Computed values

| formula | space group | case | theory | remark | result |
|---|---|---|---|---|---|
| Sc2InGaO6 | Cm | Cm order with 57% unlike pairs | vdW-DF-cx | doubtful: it includes the strain energy of another functional's geometry | E_rel (reference: Cm ordering, 29% unlike pairs) -4.965 meV atom⁻¹ |
| cubic BiAlSr2O6 | Fm-3m, No. 225 | lattice parameters set to Sr2AlTaO6 values | DFT (PBE) | - | lowest zone-center optical phonon frequency (negative if imaginary) -171.2 cm^-1; optical anisotropy Δn (n_e − n_o) 0.000 |